Computed values

[r2SCAN with HSE06 band edges] crystalline Rh/HfO2, with 2 O/nm² at the interface (remark: a learned potential made the glass; doubtful): p-type SBH = 2.729 eV
[r2SCAN+rVV10] Ir(001) on TiO2(110) (brookite structure) (remark: this method failed a lab check: a work of adhesion's change between two substrates): work of separation = 1.49 J/m², work of adhesion (limited to the metal's work of cohesion) = 1.49 J/m², contact angle θ = 125 °
[HSE06 with r2SCAN's spin-orbit shift] PtTeS on CdPSe3: computed E_g(CdPSe3) = 2.368 eV, computed E_g(PtTeS) = 1.230 eV
[r2SCAN+rVV10] calcium hexaboride-structured YB6(111)/Sc(0001) interface: equilibrium interfacial distance d_0 = 1.66 angstrom